Computed values

The (100) facet of Ru$_{2}$Co$_{3}$ (space group C2/m, #12) (d$_{slab}$ = 10.9 Å) was studied in DFT-r2SCAN, where its surface energy equals 2.72 J/m2. Within DFT (LDA), the (101) facet of ZnIn$_{8}$ (space group I4/mmm, #139) (d$_{slab}$ = 8.2 Å) (remark: doubtful: it includes the strain energy of another functional's geometry) is found to have a surface energy of 0.48 J/m2. The (100) facet of AgCuAl (space group P2$_{1}$/m, #11) (d$_{slab}$ = 8.2 Å) was studied in EAM (force field), where its surface energy equals 1.24 J/m2. The (100) facet of Ti$_{2}$TaMo$_{6}$ (space group C2/m, #12) (d$_{slab}$ = 7.7 Å) was studied in DFT-r2SCAN, where its surface energy equals 2.98 J/m2.